Simulation summary

Within HSE06, ZrRuFeSn in F-43m (+2.4% uniaxial strain along [110], other dimensions held) is found to have a theoretical direct gap Eg,dir of 1.157 eV. Within Hartree-Fock, CaTiF6 in Fm-3m, #225 (under uniaxial strain of +2% in the [110] direction) is found to have a theoretical direct gap Eg,dir of 18.04 eV.